DFT results

| compound | space group | system | theory | remark | result |
|---|---|---|---|---|---|
| ThCu₃ | Cmcm | - | r²SCAN | - | formation energy per atom -0.15 eV per atom |
| Sc₂GeO₅ (100) | C2/c | - | band alignment (HSE06, as a correction to r2SCAN) | about 0.3 eV more on a face of like energy | limiting band-offset barrier for carriers from InP at the most stable face (HSE06) 2.09 eV |
| Ba₂Nb₂O₇ | C2/m | W_{Nb} defect | the study of a defect in HSE06 (with r2SCAN's lattice and size correction) | - | HSE06 defect acceptor level above the VBM 4.70 eV; HSE06-calculated depth ΔE of the deepest defect level from the closer of Ec and Ev 1.49 eV; HSE06 dopant donor ionization energy EC − ED 1.49 eV |
| Ti16GaSi31 | C2 | dilute Ga solute | r²SCAN | - | impurity solution enthalpy 0.49 eV; E_sol(dopant) at the solubility limit 0.49 eV; change in supercell volume induced by a single dopant atom 3.5 Å^3; binding energy E_bind between a dopant atom and a vacancy 0.31 eV |